optB86b-vdW on r2SCAN geometries gives vacancy-assisted Cr migration in trigonal Al3Ni2 (space group P-3m1) (on Ni's site, paired with a vacancy of Ni) (remark: not checked against measurements; an upper bound; activation energies built on it missed their lab check) a barrier to migration parallel to the (001) plane of 2.41 eV, an upper bound on the 3D migration barrier of 2.50 eV and an energy of the highest solute–vacancy exchange transition state above the lowest-energy solute–vacancy pair of 2.26 eV.
r²SCAN gives vacancy-assisted Sb migration in cubic tantalum monocarbide (TaC) (space group Fm-3m) (on C's site, paired with a vacancy of C) (remark: not checked against measurements; activation energies built on it missed their lab check) a barrier to long-range 3D migration of 3.95 eV and an energy of the highest solute–vacancy exchange transition state above the lowest-energy solute–vacancy pair of 3.73 eV.
GGA-PBEsol predicts that diffusion of the pair of substitutional Al and a vacancy on Si sites in bulk C11b WSi2 (remark: not checked against measurements) has a migration activation energy of 0.67 eV.
optB86b-vdW on r2SCAN geometries gives K migration by the vacancy mechanism in Os (space group P63/mmc) (on Os's site, paired with a vacancy of Os) (remark: not checked against measurements) a barrier to migration parallel to the (001) plane of 3.23 eV, an upper bound on the 3D migration barrier of 3.36 eV, an energy of the highest solute–vacancy exchange transition state above the lowest-energy solute–vacancy pair of 3.23 eV and an E_b(solute–vacancy), with E_b > 0 for attraction of 1.56 eV.